Computed values

compound  space group  method  remark  formation energy [eV/atom]
intermetallic TaAlW2  Fm-3m  HSE  doubtful: it includes the strain energy of another functional's geometry  0.17
InGa3P2As2  R3m  r²SCAN  -  -0.42
SrBa2PbTeSe3  Pm  GGA-PBEsol  -  -1.59
YIr2GeP  I4mm  HSE  doubtful: it includes the strain energy of another functional's geometry  -1.02